borophosphosilicate glass with a 3:2:14 molar ratio of boron to phosphorus to silicon (model composition Si28B6P4O75), reaction B-O + H2 → B-H + H-O of one molecule with one B-O bond, single site picked for low TS energy, d(B–O) = 1.37 Å, attacked B coordination 3 O, leaving O coordination 1 B + 1 Si, ∠B–O–Si = 129° by r2SCAN+rVV10 (remark: this method missed its lab check on reaction energies; the glass is a bond-switching model) -> reaction energy ΔE referenced to the isolated molecule and the bare glass, negative if favorable 0.43 eV